DFT results

- a-InGaZnO₄ obtained at a quenching rate of 3 K ps⁻¹, O atom (neighbours Ga at 1.83 Å (which has 4 O), Ga at 1.84 Å (4 O), In at 2.33 Å (4 O); 3.62 Å from the defect) at an O vacancy (charge 0; the missing O was bonded to 1 In, 1 Ga and 1 Zn; nearest metals Zn at 1.5 Å, In at 1.6 Å, Ga at 2.6 Å, Ga at 3.3 Å and In at 3.7 Å): LAK on r2SCAN geometries (remark: such values missed their lab check; a learned potential made the glass) oxygen-17 quadrupolar coupling C_Q 5.07 MHz, asymmetry parameter η of the electric field gradient tensor 0.62
- a-In-Ga-O (cation ratio In:Ga = 1:2), O atom (bonded to 1 In and 2 Ga; 3.56 Å from the defect) at an O vacancy holding two H (charge +2; as one H on metal and a hydroxyl; the missing O was bonded to 2 In and 1 Ga; nearest metals Ga at 1.9 Å, In at 2.3 Å, In at 2.4 Å, In at 3.4 Å and Ga at 3.5 Å): LAK on r2SCAN geometries (remark: such values missed their lab check; a learned potential made the glass; includes a lasting rearrangement of the glass) oxygen-17 quadrupolar coupling C_Q 5.09 MHz